First-principles data

HISS gives Fe on La's site in hexagonal La2O3 [P-3m1] (net spin 5 μB at charge 0 and 4 μB at charge -1) (remark: the carrier changes its orbital on the way; one vibration describes it poorly; such barriers missed their lab check, and real ones can be far lower) a Marcus capture barrier (electron capture at charge 0) of 0.10 eV.
r2SCAN+rVV10 with HSE06 band edges predicts that substitutional Er on the Mo site in 3R-MoS2 (growth conditions chosen to minimise the dopant's formation energy, chemical potentials of -5.88 eV (Er) and -2.91 eV (Mo) referenced to the elements) (remark: the guest's 4f shell is frozen; not checked against measurements) has a formation energy with Fermi level at valence band top (charge -1) of 3.92 eV, a formation energy with Fermi level at valence band top (charge -2) of 4.74 eV and a formation energy with Fermi level in mid gap of 3.20 eV.
DD-r2SCAN predicts that the P-vacancy pair (P_N–V_Ga) in wurtzite GaN [P6_3mc] (total magnetic moment 1 μB for q = -2 and 0 μB for q = -3) (remark: the same atoms are lower as another defect) has a transition level above valence band (-2/-3) of 3.09 eV and a transition level below conduction band (-2/-3) of 0.60 eV.
r²SCAN predicts that the Ge-Y pair (Ge_Al–Y_Al) in α-Al2O3 [R-3c] (energetically preferred configuration in each charge state) (remark: not checked against measurements) has a relaxation volume (charge -1, Fermi level at the valence band top) of 24.5 Å³, a relaxation volume (charge -1, Fermi level at the conduction band bottom) of 16.5 Å³, a slope of the formation energy with tensile biaxial strain in the (001) plane (charge -1, Fermi level at the valence band top) of -913 meV/%, a slope of the formation energy with tensile strain under uniaxial stress along [100] (charge -1, Fermi level at the valence band top, minimum over orientations) of -336 meV/% and a slope of the formation energy with tensile strain under uniaxial stress along [100] (charge -1, Fermi level at the valence band top, maximum over orientations) of -309 meV/%.